Simulation summary

| compound | space group | case | method | remark | result |
|---|---|---|---|---|---|
| cubic yttrium(III) oxide | Ia-3 | nearest-neighbor N_O–N_O pair, charge -1, spin 1/2, about C2 symmetry, nucleus: O with 4 Y at 2.28 to 2.32 Å, 4.59 Å from the atom with the most spin, mean of 2 alike | r²SCAN on HSE06 geometries | this charge is never the stable one; in a test radical the isotropic part was over 25% off the all-electron value | ¹⁷O isotropic hyperfine coupling constant -4.79 MHz; anisotropic ¹⁷O hyperfine coupling constant b (A∥ = a + 2b) -1.81 MHz |
| hydroxylated monoclinic HfO2(-111), with 2.3 terminal OH and 2.3 bridging OH per nm² | - | C atom (in C9H17N2Zr; bonded to H, 2 C and Zr; one of 5 alike) of the adsorbed product of the step O-H* + ZrCp(NMe2)3 → O-Zr(C5H5)(NMe2)2* + HNMe2, coverage 0.76 per nm² | PBEsol ΔSCF on r²SCAN+rVV10 geometries | not checked against measurements; the product may have lower forms | C 1s ΔBE relative to C bonded to H, 2 C and Zr in gaseous CpZr(NMe2)3 -0.22 eV |